DFT results

## amorphous Ni50Ta50, non-spin-polarized, neighbour cutoff = sum of covalent radii + 0.45 Å
r2SCAN results
remark: a learned potential made the glass
average number of Ni neighbors around Ni: 4.03
N_Ni-Ta (mean number of Ta around Ni): 6.94
N_Ta-Ni (mean number of Ni around Ta): 6.94
average number of Ta neighbors around Ta: 7.79